First-principles data

Crystal & Space group & Case & lab value & Functional & Remark & Result \\
\hline
Hf$_3$ZrO$_8$ & P$\bar{4}$m2 & biaxially strained by -2% in the (001) plane & - & HSE06@PBE & - & theoretical band-gap energy 6.5 eV \\
PbMgS$_2$ & Pmmn & - & - & MACE-MPA-0 (machine-learned potential) & - & heat of formation -0.9 eV per atom \\
niobium(IV) sulfide (NbS$_2$) & R$\bar{3}$m & uniaxial ε_[11$\bar{2}$0] = -3%, ε$_⊥$ = 0 & - & r2SCAN+D3(BJ) & - & mean NN distance 2.459 Å; smallest first-neighbour distance of sulfur 2.459 Å; longest S–neighbour distance in the first coordination sphere 2.470 Å \\
NiTaNb$_2$W$_4$ & C2/m & - & - & PET-OMat-S (machine-learned potential) & - & frequency of the lowest Γ-point optical mode (negative values denote imaginary frequencies) 77.36 cm-1 \\
Fe$_3$CoPtNi$_7$ & Pmmm & biaxially strained by +0.5% in the (001) plane & - & MACE-MPA-0 (machine-learned potential) & - & energy difference ΔE with respect to the unstrained lattice 0.492 meV atom⁻¹; mean in-plane stress σ$_∥$ (positive = tensile) 1.331 GPa \\
SrTiP₂O₈ & P3̄m1, no. 164 & - & - & BEEF-vdW & - & m$_e$* 1.26 m_e \\
KUCuS$_3$ & Cmcm & +1% uniaxial deformation along [001] & - & BEEF-vdW & - & theoretical band-gap energy 0.0 eV \\
Nb$_2$Mn$_3$Al & P4/mmm & - & - & PBEsol+DMFT & - & highest long-lived on-site d-electron moment in the paramagnetic (PM) phase 1.368 Bohr magnetons; highest instantaneous on-site magnetic moment of the d electrons 2.389 Bohr magnetons; quasiparticle mass enhancement 1/Z 2.318 \\
CdCuO$_2$ & I$\bar{4}$2d & - & - & DFT-PBEsol & - & N(E) within ~0.2 eV of E$_F$ 0.510 states/eV per atom; spin polarisation near the Fermi level -45.14 %; maximum site-projected spin moment 0.550 Bohr magnetons \\
YSc$_2$Al$_2$N$_5$ & C2/m & biaxially strained by -1% in the (001) plane & - & DFT-r2SCAN & - & a-axis lattice constant 5.368 Å; b-axis length 15.58 Å; unit-cell parameter c 5.430 Å; calculated density 4.686 g cm⁻³; mean NN distance 2.127 Å; smallest first-neighbour distance of scandium 2.171 Å \\
Al$_2$TaC$_2$ & C2/c & - & - & PET-OMat-S (machine-learned potential) & without LO-TO splitting & highest phonon wavenumber at q = 0 (without LO–TO splitting) 735 cm-1 \\
PbZn3Se2Te2 & Pmm2 & - & - & r2SCANh & - & theoretical band-gap energy 1.4 eV \\
PbMgSe$_2$ & Pmc2$_1$ & - & - & SCAN0 & - & absorption edge at α = 10 μm⁻¹ 3.832 eV; R(589 nm) 17.98 %; n(589 nm) 2.472; k (589 nm) 0.000; n(193 nm) 1.787; k (193 nm) 1.935 \\
Nb$_3$Cr$_2$ & P4/mmm & - & - & PET-OMat-S (machine-learned potential) & - & heat of formation 0.1 eV per atom \\
Pd$_2$CuSn & P4/mmm & - & - & DFT-PBEsol & - & N(E) within ~0.2 eV of E$_F$ 0.598 states/eV per atom \\
SnNi$_2$AuIn$_2$ & Cmmm & - & - & PBEsol+DMFT & - & highest long-lived on-site d-electron moment in the paramagnetic (PM) phase 0.063 Bohr magnetons; highest instantaneous on-site magnetic moment of the d electrons 0.961 Bohr magnetons; quasiparticle mass enhancement 1/Z 1.199 \\
Cd$_3$Zn$_2$STe$_4$ & Cm & - & - & r2SCAN+rVV10 & - & theoretical band-gap energy 1.1 eV \\
Li$_4$Nb$_4$SO$_7$ & Cm & - & - & CHGNet 0.3.0 (machine-learned potential) & - & atomic volume 11 A^3/atom \\
cadmium zirconate (CdZrO$_3$) & R$\bar{3}$ & 6 GPa & - & DFT-PBEsol & - & atomic volume 13 A^3/atom \\
uranium nitride chloride (UNCl) & P4/nmm & uniaxial ε_[001] = +3%, ε$_⊥$ = 0 & - & optB86b-vdW+U+SOC & - & net magnetic moment μ 0.5 μB/atom \\
LaAlTiO$_5$ & C2/c & biaxially strained by -3% in the (001) plane & - & DFT-r2SCAN & - & hole effective mass (harmonic mean over directions) 2.864 m_e; energy difference ΔE with respect to the unstrained lattice 20.48 meV atom⁻¹; mean in-plane stress σ$_∥$ (positive = tensile) -8.801 GPa \\
Fe$_5$Ga$_2$Si & I4/mmm & biaxially strained by -1.5% in the (001) plane & - & DFT-PBEsol & - & energy difference ΔE with respect to the unstrained lattice 5.548 meV atom⁻¹; mean in-plane stress σ$_∥$ (positive = tensile) -5.265 GPa \\
Ba4Bi2S & I4/mmm & - & - & DFT-r2SCAN & - & atomic volume 45 A^3/atom \\
Ag$_2$AsOF$_5$ & Imm2 & - & - & DFT-r2SCAN & - & theoretical smallest direct gap 1.783 eV \\
Ta$_2$Nb$_2$Ru$_5$Co & Cm & ordering with Cm symmetry, 80% of pairs unlike & - & DFT-r2SCAN & - & atomic volume 15 A^3/atom \\
Ta2Sn3Te10 & P-3m1 & +1% biaxial strain in the (0001) plane & - & BEEF-vdW & - & N(E) within ~0.4 eV of E$_F$ 0.567 states/eV per atom \\
Ti$_2$Ta$_2$Ru$_2$Co$_3$Ni$_3$ & P1 & - & - & DFT-HSE06 & - & N(E) within ~0.4 eV of E$_F$ 0.768 states/eV per atom \\
Pb$_2$BeCd$_3$Se$_6$ & P3m1 & - & - & rSCAN & doubtful: it includes the strain energy of another functional's geometry & heat of formation -0.6 eV per atom \\
HfCoGe$_2$ & P4/nmm & - & - & DFT (LDA) & - & atomic volume 15 A^3/atom \\
monoclinic ordered W₀.₅Mo₀.₅PSb & Cm & -1.2% biaxial strain parallel to (001) & - & DFT-PBEsol & - & N(E) within ~0.2 eV of E$_F$ 0.213 states/eV per atom; energy difference ΔE with respect to the unstrained lattice 4.690 meV atom⁻¹; mean in-plane stress σ$_∥$ (positive = tensile) -3.553 GPa \\
Y2ZnSnO6 & C2/m & at 7.5 GPa & - & DD-RSH-CAM & - & theoretical band-gap energy 5.9 eV \\
cristobalite-type germanium(IV) oxide & P4$_1$2$_1$2 & +1.2% [100]/[001] shear strain & unstrained GeO2 (rutile, P42/mnm): band gap = 4.68 eV & DFT-HSE06 & - & theoretical band-gap energy 5.5 eV \\